Formula  System  Functional  Remark  Arrhenius desorption activation energy of the intact molecule at 400 °C [eV]  log10 k_des (k_des in s⁻¹) for desorption of the intact molecule at 250 °C  log10 k_des (k_des in s⁻¹) for desorption of the intact molecule at 400 °C  log10 k_des (k_des in s⁻¹) for desorption of the intact molecule at 550 °C
TiN(100) (clean surface)  MoF6 adsorbed on a full inhibitor layer of butanethiol (bound by BuSH → C4H9S* + ½ H2; 5.6 per nm²), supercell area of 1.78 nm²  transition-state theory on optB88-vdW//r²SCAN+rVV10  not checked against measurements; its electronic state is in doubt; the adsorbed precursor is ionized, so this holds only at about one per cell; the reference layer relaxed to a lower form; with estimated vibrations  0.77  7.8  9.5  10.6